compound & space group & system & method & remark & result \\
\hline
Zn4O3S & I-42m, tetragonal & uniaxial [110] strain of +1.6% & optB88-vdW & - & conduction-band effective mass 0.15 m_e \\
RbNaZnSe2 & C2/c, monoclinic & - & HSE06 & - & calculated minimum vertical band gap 2.816 eV \\
C4H9N7 & P2_1/m, monoclinic & - & PBEsol+D3 & - & conduction-band effective mass 2.25 m_e \\
NaAlSiS4 & I-4, tetragonal & - & r2SCAN & doubtful: two programs disagree under PBEsol & conduction-band effective mass 1.06 m_e \\